Calculated properties

[r2SCAN] Ti-Nb-Rh-Au compound Ti2NbRh2Au2 (space group I4/mmm): bulk modulus B_0 = 181 GPa
[r2SCAN] Ni16GaSi31 (nickel gallium silicide) (space group R3m): bulk modulus B_0 = 156 GPa
[r²SCAN+rVV10] SiOS3 (space group R-3): bulk modulus B_0 = 15 GPa
[r2SCAN] tetragonal Y2Ge2O7: bulk modulus B_0 = 147 GPa
[r2SCAN] Ba2MgTe3 (barium magnesium telluride) (space group Pnma): bulk modulus B_0 = 31 GPa
[r²SCAN+rVV10] Hg2PdSb2F18 (space group P-3): bulk modulus B_0 = 28 GPa
[r2SCAN] Cu-Ga compound Cu3Ga (space group Pmmn): bulk modulus B_0 = 150 GPa
[r2SCAN] KHf2TiN4 (potassium hafnium titanium nitride) (space group Pm): bulk modulus B_0 = 157 GPa
[r²SCAN+rVV10] Li2MgAl4Te8 (lithium magnesium aluminum telluride) (space group C2): bulk modulus B_0 = 31 GPa
[r2SCAN] Zn4GaAlAs2Se4 (space group C2): bulk modulus B_0 = 66 GPa
[r2SCAN] Mg5Pt11Ge2 (magnesium platinum germanide) (space group P4/mmm): bulk modulus B_0 = 171 GPa
[r²SCAN+U] ZnNiMnO4 (zinc nickel manganese oxide) (space group Imma): bulk modulus B_0 = 183 GPa
[r2SCAN] ZrTiGeSi3 (space group Pmma): bulk modulus B_0 = 129 GPa
[r2SCAN] Nb-Pd compound NbPd (space group Pnma): bulk modulus B_0 = 190 GPa
[r2SCAN] NaLa3GeS3 (space group I4132): bulk modulus B_0 = 56 GPa
[r2SCAN] MgAlB6 (magnesium aluminum boride) (space group Cmce): bulk modulus B_0 = 147 GPa